DFT results

LAK on r2SCAN geometries predicts that an O atom (bonded to 2 In, 1 Ga and 1 Zn; 2.80 Å from the defect) at an O vacancy holding one H (charge -1; as H on metal; the missing O was bonded to 3 In and 1 Zn; nearest metals Zn at 1.7 Å, In at 1.9 Å, In at 2.0 Å, In at 2.4 Å and Ga at 3.7 Å) in In-Ga-Zn oxide (amorphous, 2:1:1 metal atomic ratio) (remark: such values missed their lab check; a learned potential made the glass; it may ionize in a larger cell; metals trap two of the electrons, and in HSE06 such forms are almost never as stable as charge +1) has a quadrupole coupling C_Q of ¹⁷O of 1.08 MHz.

LAK on r2SCAN geometries gives an O atom (bonded to 2 Ga and 2 Zn; 2.62 Å from the defect) at an O vacancy holding one H (charge +1; as H on metal; the missing O was bonded to 1 Ga and 3 Zn; nearest metals Ga at 1.8 Å, Zn at 2.0 Å, Zn at 2.3 Å, Zn at 2.8 Å and Ga at 3.4 Å) in In-Ga-Zn oxide (amorphous, 1:3:6 metal atomic ratio) (remark: such values missed their lab check; a learned potential made the glass) a quadrupole coupling C_Q of ¹⁷O of -2.21 MHz.